| formula | space group | system | method | N(E) within ~0.4 eV of E_F [states/eV per atom] |
|---|---|---|---|---|
| Co₂HfSi₂ (cobalt hafnium silicide) | I4/mmm | - | HSE06 | 0.289 |
| Cs₂PdCuCl₆ (cesium palladium copper chloride) | I4/mmm | sulfur on the chlorine site (next to 1 Cu), 1 in 24 | LDA | 0.404 |